Simulation summary

formula	system	method	remark	result
a 3-atom W cluster on bare MgO(100)	lowest form found, unreacted with the surface	GGA-PBEsol	the same calculation in r2SCAN+rVV10 missed its lab check; a lower structure may have been missed; the flat form isn't level	binding energy per atom against isolated adatoms (positive if bound) 3.03 eV; energy to detach one atom as an isolated adatom 4.44 eV; energy per atom relative to the bulk metal 4.47 eV; binding energy per atom against free atoms (positive if bound) 4.68 eV
wurtzite AlN with Lu on 16.7% of the cation sites	(0001) film at -1% biaxial strain, one quasi-random Al40Lu8N48 cell, single domain	r²SCAN+rVV10	not checked against measurements	piezoelectric constant e33 1.60 C/m²; piezoelectric constant e31 -0.73 C/m²; piezoelectric constant e15 -0.39 C/m²; piezoelectric constant e31,f of a clamped film -1.37 C/m²
W(CH3)6 adsorbed on W(110)	-	optB88-vdW//rev-vdW-DF2	the same calculation in rev-vdW-DF2 missed its lab check on binding energies	harmonic free energy of adsorption at 10 Pa (200 °C) 0.32 eV; harmonic free energy of adsorption at 10 Pa (300 °C) 0.57 eV; harmonic free energy of adsorption at 10 Pa (400 °C) 0.82 eV
pristine monoclinic HfO$_{2}$(-111)	top Hf atom (originally bonded to 6 O) carrying 1 hfac (the surface has 1 H on its O atoms), 1.31 nm² cell	r²SCAN+rVV10	-	Bader charge of the Hf atom 2.77 e; total Bader charge of the ligands -0.82 e; outward displacement of the Hf atom 0.06 Å; length of the Hf atom's shortest bond to the surface 2.06 Å; number of the Hf atom's remaining bonds to the surface 6